Computed values

Within DFT-r2SCAN, MoSi2 in I4/mmm (C11b-type structure, tensile axis [101], uniaxial stress state) is found to have a strain energy at 1% tensile strain of 2.0 meV/atom, a strain energy at 2.5% tensile strain of 12.3 meV/atom, a strain energy at 5% tensile strain of 46.4 meV/atom, a strain energy at 7.5% tensile strain of 97.3 meV/atom and a strain energy at 10% tensile strain of 160.1 meV/atom.

Within DFT-r2SCAN, an ordered alloy with Ga substituting for 1 of 6 Al atoms in AlN in P63mc (wurtzite, charge-neutral Al5GaN6 supercell, space group P31m, (10-10)[-12-10] shear, other stress components relaxed) is found to have a strain energy at 1.4% shear strain of 0.9 meV/atom, a strain energy at 3.5% shear strain of 5.3 meV/atom, a strain energy at 7% shear strain of 21.0 meV/atom, a strain energy at 10.5% shear strain of 46.2 meV/atom, a strain energy at 14% shear strain of 79.7 meV/atom and a strain energy at 17.5% shear strain of 119.9 meV/atom.

Cu in Fm-3m (shear plane (001), shear direction [110], remaining stresses zero) was studied in DFT-r2SCAN, where its strain energy at 1.4% shear strain equals 0.7 meV/atom, its strain energy at 3.5% shear strain equals 4.0 meV/atom, its strain energy at 7% shear strain equals 15.4 meV/atom, its strain energy at 10.5% shear strain equals 32.7 meV/atom and its strain energy at 14% shear strain equals 54.2 meV/atom.

Within DFT-r2SCAN, an ordered alloy with Bi substituting for 1 of 16 Si atoms in Si in Fd-3m (electrically neutral F-43m cell of Si15Bi, tensile test along [111], fully relaxed apart from the imposed strain) is found to have a strain energy at 15% tensile strain of 180.7 meV/atom, a strain energy at 16% tensile strain of 201.5 meV/atom, a strain energy at 17.5% tensile strain of 230.1 meV/atom and a strain energy at 20% tensile strain of 278.1 meV/atom.

ZrN in Fm-3m (shear plane (111), shear direction [11-2], remaining stresses zero) was studied in DFT-r2SCAN (remark: past the first instability in r2SCAN), where its strain energy at 49% shear strain equals 1058.6 meV/atom and its strain energy at 52.5% shear strain equals 1169.0 meV/atom.

Within DFT-r2SCAN, NiSi in Pnma (MnP-type structure, axes b < a < c, in tension along [010], other stresses relaxed) is found to have a strain energy at 12.5% tensile strain of 65.7 meV/atom, a strain energy at 15% tensile strain of 89.3 meV/atom, a strain energy at 15.8% tensile strain of 96.9 meV/atom, a strain energy at 16.6% tensile strain of 104.7 meV/atom, a strain energy at 17.5% tensile strain of 114.0 meV/atom and a strain energy at 18.1% tensile strain of 119.9 meV/atom.

Within DFT-r2SCAN, TaN in Fm-3m (under uniaxial tension along [110], all other stress components relaxed) (remark: in r2SCAN the structure is unstable, or nearly so, even before it's strained) is found to have a strain energy at 1% tensile strain of 0.5 meV/atom, a strain energy at 2.5% tensile strain of 3.4 meV/atom, a strain energy at 5% tensile strain of 13.8 meV/atom, a strain energy at 6.2% tensile strain of 20.6 meV/atom, a strain energy at 6.9% tensile strain of 24.4 meV/atom and a strain energy at 7.2% tensile strain of 26.2 meV/atom.

Within DFT-r2SCAN, SrTiO3 in Pm-3m (cubic perovskite structure, in shear on (001) along [110], other stresses relaxed) (remark: in r2SCAN the structure is unstable, or nearly so, even before it's strained) is found to have a strain energy at 1.4% shear strain of 0.9 meV/atom, a strain energy at 3.5% shear strain of 5.6 meV/atom, a strain energy at 7% shear strain of 22.3 meV/atom, a strain energy at 10.5% shear strain of 50.3 meV/atom, a strain energy at 14% shear strain of 89.5 meV/atom and a strain energy at 17.5% shear strain of 139.7 meV/atom.

LiNbO3 in R3c (LiNbO3-type structure, in compression along [0001], other stresses relaxed) was studied in DFT-r2SCAN (remark: past the first instability in r2SCAN), where its elastic strain energy per atom under a compressive strain of 27% equals 550.5 meV/atom, its elastic strain energy per atom under a compressive strain of 28% equals 589.8 meV/atom, its elastic strain energy per atom under a compressive strain of 28.5% equals 609.6 meV/atom, its elastic strain energy per atom under a compressive strain of 29% equals 629.7 meV/atom, its elastic strain energy per atom under a compressive strain of 29.5% equals 649.9 meV/atom and its elastic strain energy per atom under a compressive strain of 30% equals 670.3 meV/atom.

SiO2 in P3121 (α-quartz phase, sheared on the (0001) plane in the [-12-10] direction, remaining stresses relaxed to zero) was studied in DFT-r2SCAN (remark: the indices depend on the axes' setting, which may be turned 180° about c from the usual one; past the first instability in r2SCAN), where its strain energy at 14% shear strain equals 38.7 meV/atom and its strain energy at 14.4% shear strain equals 41.0 meV/atom.

Within DFT-r2SCAN, Au in Fm-3m (under uniaxial tension along [100], all other stress components relaxed) is found to have a strain energy at 1% tensile strain of 0.2 meV/atom, a strain energy at 2.5% tensile strain of 1.0 meV/atom, a strain energy at 5% tensile strain of 4.8 meV/atom and a strain energy at 7.5% tensile strain of 12.1 meV/atom.

Within DFT-r2SCAN, Ta in Im-3m (shear plane (123), shear direction [11-1], remaining stresses zero) is found to have a strain energy at 11.4% shear strain of 39.1 meV/atom, a strain energy at 12.2% shear strain of 43.8 meV/atom, a strain energy at 14% shear strain of 53.9 meV/atom, a strain energy at 17.5% shear strain of 80.0 meV/atom, a strain energy at 21% shear strain of 114.7 meV/atom and a strain energy at 23% shear strain of 137.2 meV/atom.

W in Im-3m (in tension along [211], other stresses relaxed) was studied in DFT-r2SCAN, where its strain energy at 1% tensile strain equals 2.0 meV/atom, its strain energy at 2.5% tensile strain equals 12.1 meV/atom, its strain energy at 5% tensile strain equals 44.5 meV/atom, its strain energy at 7.5% tensile strain equals 92.7 meV/atom, its strain energy at 10% tensile strain equals 151.9 meV/atom and its strain energy at 12.5% tensile strain equals 218.0 meV/atom.

Ru in P63/mmc (under equibiaxial tensile strain in the (10-10) plane, relaxed along the normal) was studied in DFT-r2SCAN (remark: past the first instability in r2SCAN), where its E_strain at 15% biaxial strain equals 822.9 meV/atom and its E_strain at 16% biaxial strain equals 895.3 meV/atom.

Al3Ta in I4/mmm (D022 structure, in shear on (010) along [100], other stresses relaxed) was studied in DFT-r2SCAN, where its strain energy at 1.4% shear strain equals 1.4 meV/atom, its strain energy at 3.5% shear strain equals 8.8 meV/atom, its strain energy at 7% shear strain equals 34.8 meV/atom, its strain energy at 10.5% shear strain equals 76.9 meV/atom, its strain energy at 14% shear strain equals 133.2 meV/atom and its strain energy at 17.5% shear strain equals 201.4 meV/atom.

Within DFT-r2SCAN, CoSi2 in Fm-3m (fluorite structure, uniaxial tension along [210], all other stress components relaxed) (remark: past the first instability in r2SCAN) is found to have a strain energy at 12.5% tensile strain of 91.2 meV/atom, a strain energy at 15% tensile strain of 126.1 meV/atom, a strain energy at 17.5% tensile strain of 164.7 meV/atom, a strain energy at 20% tensile strain of 207.0 meV/atom, a strain energy at 22.5% tensile strain of 253.4 meV/atom and a strain energy at 25% tensile strain of 303.1 meV/atom.

SiC in F-43m (under uniaxial tension along [100], all other stress components relaxed) was studied in DFT-r2SCAN, where its strain energy at 1% tensile strain equals 1.1 meV/atom, its strain energy at 2.5% tensile strain equals 7.1 meV/atom, its strain energy at 5% tensile strain equals 28.8 meV/atom, its strain energy at 7.5% tensile strain equals 65.5 meV/atom, its strain energy at 10% tensile strain equals 117.1 meV/atom and its strain energy at 12.5% tensile strain equals 183.4 meV/atom.

ZrB2 in P6/mmm (AlB2-type, (11-22)[-1-123] shear, other stress components relaxed) was studied in DFT-r2SCAN, where its strain energy at 42% shear strain equals 794.8 meV/atom.

Within DFT-r2SCAN, TiN in Fm-3m (shear plane (110), shear direction [001], remaining stresses zero) is found to have a strain energy at 21% shear strain of 239.1 meV/atom, a strain energy at 24.5% shear strain of 327.6 meV/atom and a strain energy at 28% shear strain of 430.7 meV/atom.

Within DFT-r2SCAN, TiBaO3 in P4mm (tetragonal perovskite structure, in shear on (001) along [010], other stresses relaxed) (remark: in r2SCAN the structure is unstable, or nearly so, even before it's strained) is found to have a strain energy at 12.2% shear strain of 52.9 meV/atom, a strain energy at 13.1% shear strain of 60.2 meV/atom, a strain energy at 14% shear strain of 67.6 meV/atom, a strain energy at 15.8% shear strain of 82.8 meV/atom and a strain energy at 17.5% shear strain of 97.5 meV/atom.

TiSi2 in Fddd (C54-type structure, setting with b < a < c, sheared along [010] on the (001) plane, remaining stresses relaxed to zero) was studied in DFT-r2SCAN, where its strain energy at 1.4% shear strain equals 1.0 meV/atom, its strain energy at 3.5% shear strain equals 6.4 meV/atom, its strain energy at 7% shear strain equals 25.0 meV/atom, its strain energy at 10.5% shear strain equals 55.4 meV/atom, its strain energy at 14% shear strain equals 96.9 meV/atom and its strain energy at 17.5% shear strain equals 148.7 meV/atom.

Within DFT-r2SCAN, Ag in Fm-3m (shear plane (001), shear direction [100], remaining stresses zero) is found to have a strain energy at 1.4% shear strain of 0.4 meV/atom, a strain energy at 3.5% shear strain of 2.7 meV/atom, a strain energy at 7% shear strain of 10.5 meV/atom, a strain energy at 8.8% shear strain of 15.6 meV/atom, a strain energy at 10.5% shear strain of 21.0 meV/atom and a strain energy at 11.4% shear strain of 23.6 meV/atom.

Within DFT-r2SCAN, an ordered alloy with Fe substituting for 1 of 8 Ga atoms in GaN in P63mc (wurtzite, charge-neutral Ga7FeN8 supercell, space group P3m1, uniaxial tension along [0001], other stress components relaxed) is found to have a strain energy at 13.9% tensile strain of 199.1 meV/atom, a strain energy at 15% tensile strain of 224.1 meV/atom, a strain energy at 15.6% tensile strain of 238.5 meV/atom, a strain energy at 16.2% tensile strain of 252.7 meV/atom and a strain energy at 17.5% tensile strain of 279.0 meV/atom.

Within DFT-r2SCAN, Ir in Fm-3m (in shear on (111) along [-1-12], other stresses relaxed) (remark: past the first instability in r2SCAN) is found to have a strain energy at 17.5% shear strain of 275.0 meV/atom, a strain energy at 19.1% shear strain of 318.2 meV/atom, a strain energy at 21% shear strain of 368.8 meV/atom and a strain energy at 24.5% shear strain of 460.3 meV/atom.